Calculations on an H atom (of a hydroxyl; nearest O at 0.975 and 2.06 Å; its O has Ga at 1.94 Å (which has 5 O), In at 2.26 Å (7 O)) at interstitial H (charge -1; as a hydroxyl; nearest metals Ga at 2.4 Å, In at 2.6 Å, Zn at 2.7 Å, In at 2.7 Å and In at 2.9 Å) in amorphous InGaZnO_x (In/Ga/Zn molar ratio 3/1/2) with LAK on r2SCAN geometries (remark: such values missed their lab check, which had only other elements; a learned potential made the glass; metals trap two of the electrons, and in HSE06 such forms are almost never as stable as charge +1; includes a lasting rearrangement of the glass) yield a nuclear quadrupole coupling constant C_Q of ²H of 0.263 MHz and an EFG asymmetry parameter η of 0.07.
With DFT-r2SCAN, we obtain for an H atom (neighbours Zn at 1.65 Å (which has 3 O), In at 2.16 Å (5 O), In at 2.43 Å (5 O); nearest O at 2.62 and 2.67 Å) at an O vacancy holding two H (charge +2; as one H on metal and a hydroxyl; the missing O was bonded to 3 In and 1 Zn; nearest metals Zn at 1.7 Å, In at 2.2 Å, In at 2.3 Å, In at 2.5 Å and Zn at 3.0 Å) in amorphous InGaZnO4 (remark: such values missed their lab check, which had only other elements; a learned potential made the glass) a nuclear quadrupole coupling constant C_Q of ²H of 0.049 MHz and an EFG asymmetry parameter η of 0.24.
Calculations on an H atom (of a hydroxyl; nearest O at 0.983 and 1.96 Å; its O has In at 2.11 Å (which has 6 O), In at 2.14 Å (6 O)) at interstitial H (charge -1; as a hydroxyl; nearest metals In at 2.6 Å, Ga at 2.7 Å, In at 2.7 Å, In at 3.1 Å and Zn at 3.2 Å) in amorphous InGaZnO_x (In/Ga/Zn molar ratio 10/1/1) with DFT-r2SCAN (remark: such values missed their lab check, which had only other elements; a learned potential made the glass; metals trap two of the electrons, and in HSE06 such forms are almost never as stable as charge +1; includes a lasting rearrangement of the glass) yield a nuclear quadrupole coupling constant C_Q of ²H of 0.242 MHz and an EFG asymmetry parameter η of 0.07.
Calculations on an H atom (neighbours Ga at 1.69 Å (which has 3 O), Ga at 1.76 Å (3 O); nearest O at 2.67 and 2.78 Å) at an O vacancy holding two H (charge +2; as one H on metal and a hydroxyl; the missing O was bonded to 2 Ga and 1 Zn; nearest metals Ga at 1.8 Å, Ga at 1.9 Å, Zn at 2.3 Å, Zn at 2.7 Å and Zn at 3.6 Å) in amorphous Ga-Zn oxide (Ga:Zn = 1:2) with DFT-r2SCAN (remark: such values missed their lab check, which had only other elements; a learned potential made the glass) yield a nuclear quadrupole coupling constant C_Q of ²H of 0.068 MHz and an EFG asymmetry parameter η of 0.36.